compound & symmetry & system & method & remark & ⁷³Ge isotropic HF parameter a [MHz] & uniaxial part (A∥ − A$_{iso}$)/2 of the Ge-73 hyperfine tensor [MHz] \\
\hline
alpha-quartz GeO2 & P3121 & Hf on Ge's site, charge +1, spin 1/2, about C1 symmetry, nucleus: Ge with 4 O at 1.72 to 1.74 Å, 4.33 Å from the atom with the most spin & PBEsol on HSE06 geometries & the isotropic part lacks core polarization & 2.31 & -0.03 \\